r2SCAN+U predicts that NaV4O10 (Pna21) has a ρ$_{calc}$ of 4.02 g cm⁻³ and a decomposition energy (negative if stable) of 29 meV per atom.
HSE06 predicts that Li$_{2}$SiF$_{6}$ (P4$_{2}$/m) has a net magnetization of 0.0 μB/atom.